Simulation summary

A Sb-on-Te substitution in tetragonal AsNpTe (P4/nmm, no. 129) (25% Sb) was studied in HSE, where its net μ_spin per cell equals 13.26 Bohr magnetons and its highest spin moment of any atom equals 3.786 Bohr magnetons.
A neutral As vacancy in tetragonal As2Sr4Te (I4_1/amd, no. 141) (28-atom cell) was studied in r²SCAN (remark: doubtful), where its net μ_spin per cell equals 0.500 Bohr magnetons and its highest spin moment of any atom equals 0.015 Bohr magnetons.
Within mBEEF, a neutral Ga vacancy (site 1 of 2) in orthorhombic Al3Ga2In3N8 (Cmm2, no. 35) (32-atom cell) (remark: doubtful: the cell, or its vacuum, may be too small for this result) is found to have a net μ_spin per cell of 0.999 Bohr magnetons and a highest spin moment of any atom of 0.360 Bohr magnetons.
A neutral Al vacancy (site 2 of 2) in monoclinic Al4O7Zn (C2/c, no. 15) (48-atom cell) was studied in GGA-PBEsol (remark: doubtful: the cell isn't fully relaxed), where its net μ_spin per cell equals 1 Bohr magnetons and its highest spin moment of any atom equals 0.597 Bohr magnetons.